Calculated properties

2H-WSe2, K_W defect; DD-RSH-CAM; minimum K–Se interatomic distance in charge state 0: 2.72 Å; off-center displacement of K (charge state 0): 0.31 Å; minimum K–Se interatomic distance in charge state -1: 2.76 Å; off-center displacement of K (charge state -1): 0.09 Å; minimum K–Se interatomic distance in charge state -2: 2.77 Å; off-center displacement of K (charge state -2): 0.04 Å